Computed values

When cerium magnesium protactinium oxide (CeMgPa2O8) [I-4m2, #119] is calculated with r2SCAN meta-GGA, the mean Bader basin volume (Ce) is 14.6 Å³, the mean Bader basin volume (Mg) is 5.3 Å³, the mean Bader basin volume (Pa) is 14.8 Å³ and the mean Bader basin volume (O) is 12.7 Å³.